## BaPt2Zn4 [P42/mnm]
GGA-PBEsol results
calculated energy band gap: 0.00 eV

## Cs3 Na5 Te8 [Cm]
SG4 results
E_form: -0.65 eV/atom

## Ge3 Y5 [P63/mcm], germanium-site cadmium, 1 in 12
GGA-PBEsol results
electronic density of states near the Fermi level (within about 0.4 eV): 0.721 states/eV per atom

## MgZn2O3 [Cc], (010) surface, 4.8 Å film
r²SCAN results
conduction band minimum below the vacuum level: 3.23 eV

## Au2 Sn3 [P63/mmc], neutral missing gold atom, 40-atom cell
HSE results
electronic density of states near the Fermi level (within about 0.4 eV): 0.365 states/eV per atom

## Sc2FeAg [P4/mmm], (110) surface, 8.8 Å film
HISS+SOC results
remark: doubtful: it includes the strain energy of another functional's geometry
E_surf: 1.83 J/m²

## MnSe2O5 [C2/c], (001) surface, 5.1 Å film
DFT-LDA results
max. atomic spin moment m_s: 4.777 μB

## Cr1 Mo2 N1 Pd1 [P4/mmm]
HSE results
remark: doubtful
net spin moment: 0.23 μB per atom

## (10-10)-oriented Ni1 Sn3 surface [P63/m], 12.2 Å film
HSE results
work function φ: 4.26 eV

## Al2 La8 S3 Sb2 Se1 [C2/m]
HSE12s results
remark: doubtful: it includes the strain energy of another functional's geometry
La4AlSbSe2–La4AlSbS2 mixing energy (P2/m endmembers as reference): 1.257 meV per atom

## Ca2Pt2In [C2/c], (100) surface, 4.8 Å film
GGA-PBEsol results
calculated energy band gap: 0.00 eV

## cubic zirconium pyrovanadate [Pa-3], oxygen-site arsenic (next to 1 V), 1 in 28
GGA-PBEsol results
ΔE_sub: 5.80 eV

## CaYAgS3 [C2/m], As substituting for S (next to 4 Ag and 2 Y), 1 in 18
HSE results
calculated max. energy gap near E_F: 0.809 eV
calculated ε(lowest unoccupied) − ε(highest occupied): 0.000 eV

## (110)-oriented Ag2 Ba1 Se2 Si1 Te2 surface [Fmm2], 14.5 Å film
rMS-RPBEl results
conduction band minimum below the vacuum level: 3.55 eV

## Al2 C3 Ti5 [R-3m], aluminum-site ruthenium, 1 in 8
r²SCAN results
length of lattice vector a: 3.052 Å
unit-cell parameter c: 48.39 Å
⟨d_NN⟩ (dopant site, 12-fold coordination): 2.941 Å
atomic volume change ΔΩ/Ω_0: -1.049 %

## (100)-oriented As2 La1 Ni1 Ru1 surface [P4/nmm], 6.4 Å film
GGA-PBEsol results
electronic density of states near the Fermi level (within about 0.2 eV): 0.788 states/eV per atom

## (110)-oriented Ca1 S5 Sn2 surface [P-1], 7.7 Å film
PET-MAD-S 1.6 (machine-learned potential) results
E_surf: 0.25 J/m²

## Y4PtAl3 [Pmm2], neutral Al-on-Pt antisite, 32-atom cell, from the pure elements
r2SCAN-L results
remark: doubtful: it includes the strain energy of another functional's geometry
defect formation energy: 1.72 eV

## As1 Cd2 Mg2 Te7 Zn4 [P1], close pair
GAM results
remark: doubtful: it includes the strain energy of another functional's geometry
pairwise interaction energy ΔE_int (positive = repulsive): -0.016 eV

## (100)-oriented Co1 Ge2 Nb1 surface [P4/nmm], 5.5 Å film
r²SCAN results
avg. NN distance r_NN: 2.472 Å
vertical distance between the film's topmost and bottommost nuclei: 3.951 Å
shortest nearest-neighbor distance: 2.294 Å

## (100)-oriented Pt1 Si2 Ti1 surface [Pmn21], 10.0 Å film
r2SCAN+SOC results
electronic density of states near the Fermi level (within about 0.2 eV): 0.448 states/eV per atom

## A15 Nb3Sn [Pm-3n], Ag substituting for Nb, 1 in 24
r²SCAN results
electronic density of states near the Fermi level (within about 0.4 eV): 0.893 states/eV per atom

## scheelite-type ScVO4 [I41/a], (001) surface, 5.3 Å film
DFT-LDA results
conduction band minimum below the vacuum level: 5.18 eV

## (010)-oriented Ag2 Se2 Sn1 Te1 surface [Cmc21], 11.3 Å film
PET-OMAD-S (machine-learned potential) results
E_surf: 0.19 J/m²

## Cd3 S2 Se4 Zn3 [P3m1], neutral missing sulfur atom (next to 4 Cd), 48-atom cell
HSE results
calculated max. energy gap near E_F: 1.853 eV
calculated ε(lowest unoccupied) − ε(highest occupied): 1.853 eV

## La3 N1 P1 Sb1 [P21/m]
r²SCAN results
length of lattice vector a: 9.018 Å
lattice constant b: 4.365 Å
unit-cell parameter c: 9.645 Å
D_calc: 5.239 g/cc
avg. NN distance r_NN: 2.629 Å
conventional unit-cell parameter β: 103.0 degrees

## silicon monoarsenide (SiAs), neutral missing silicon atom (site 3 of 3) in a sheet, 36-atom cell
HISS+SOC results
conduction band minimum below the vacuum level: 4.71 eV

## Cd1 Mg3 O6 Zn2 [Pmm2], zinc-site mercury (site 1 of 2), 1 in 8
r²SCAN results
length of lattice vector a: 3.302 Å
lattice constant b: 3.302 Å
unit-cell parameter c: 13.97 Å
⟨d_NN⟩ (dopant site, 4-fold coordination): 2.236 Å
atomic volume change ΔΩ/Ω_0: 1.692 %

## Bi2 Sb4 Se1 Te8 [P3m1], neutral antisite bismuth on the antimony sublattice (site 2 of 4), 45-atom cell, from the pure elements
MACE-MPA-0+D3(BJ) (machine-learned potential) results
defect formation energy: -0.31 eV

## Ag1 In1 Mg1 S2 Se1 [Cm]
PET-OMat-S (machine-learned potential) results
E_form: -0.72 eV/atom

## YHBrI [P-3m1], sheet, 2 layers
r2SCAN+D3(BJ) results
hole conductivity effective mass (directional harmonic mean): 1.042 mₑ

## Bi2 Ca1 Mn2 [P-3m1], neutral missing bismuth atom, 30-atom cell
r2SCANh results
remark: doubtful: the step to a band edge, which was taken from another method's bands, may not hold here
calculated ε(lowest unoccupied) − ε(highest occupied): 0.000 eV